Computed values

## BaO (barium oxide) (No. 131)
an optimally tuned hybrid (PBE-based) results
tuned fraction of short-range exact exchange: 22.3 %
Wannier function spread (tuning orbital): 1.37 Å²

## needle-like SrHfSe3 (Pnma)
an optimally tuned hybrid (PBE-based) results
tuned fraction of short-range exact exchange: 36.2 %
Wannier function spread (tuning orbital): 2.62 Å²